DFT results

compound & symmetry & functional & calculated E$_{g}$^dir [eV] & hole effective mass (harmonic mean over directions) [m_e] \\
\hline
Mg$_{2}$Zn$_{3}$S$_{4}$Se & Cm & HISS+SOC & 3.682 & 0.509 \\